DFT results

Formula  Case  Functional  Remark  Adsorption energy before reaction (negative if bound) [eV]  Reaction energy (from the separated reactants to the product) [eV]
Si(100)-(2×1), with one H on each dimer atom  etch step (*Si)2(*SiH)Si(OH) + HF(g) → (*Si)2SiF(OH) + *SiH2 (HF breaking the Si-Si dimer bond), 1.18 nm² cell  r²SCAN+rVV10  not checked against measurements  -0.54  -1.59